First-principles data

cyclo-CH(CH$_3$)CH$_2$CH$_2$CH$_2$CH$_2$ adsorbed on the Al/Sc-terminated Al$_3$Sc(111) surface was studied in detailed balance with unit sticking on r2SCAN+rVV10//rev-vdW-DF2 (remark: the same calculation in rev-vdW-DF2 missed its lab check on binding energies), where its base-10 logarithm of the desorption rate constant in s⁻¹ at 200 °C equals 11.1, its base-10 logarithm of the desorption rate constant in s⁻¹ at 300 °C equals 11.9 and its base-10 logarithm of the desorption rate constant in s⁻¹ at 400 °C equals 12.5.
the reaction CH2CH* → CH2C* + H* on Ru(0001) was studied in RPBE//rev-vdW-DF2 (remark: not checked against measurements), where its reaction energy E$_{rxn}$, non-interacting separate adsorbates equals -0.49 eV.
hexagonal LiAuSn (P6$_3$/mmc) (relaxed using the r2SCAN functional) was studied in r2SCAN+SOC + Boltzmann transport with a constant mean free path (remark: not checked against measurements), where its [ρ(B) − ρ(0)]/ρ(0) (orbital, B ⊥ J, mean of three axes, Bλ = 100 T nm) equals 2.1 %, its [ρ(B) − ρ(0)]/ρ(0) (orbital, B ⊥ J, mean of three axes, Bλ = 1000 T nm) equals 49 %, its longitudinal orbital magnetoresistance Δρ/ρ at Bℓ = 100 T nm, averaged over three axes equals 0.75 % and its longitudinal orbital magnetoresistance Δρ/ρ at Bℓ = 1000 T nm, averaged over three axes equals 14 %.
Within optB88-vdW//rev-vdW-DF2, a (1 1 1)-oriented surface of orthorhombic NiSi (Pnma) (outer planes as cut: Si/Ni/Ni/Si at depths of 0.0/0.7/1.0/1.7 Å, axes: 5.2 × 3.4 × 5.6 Å) (remark: not checked against measurements; the surface reconstructs far from this termination) is found to have a surface formation energy of 1.9 J/m².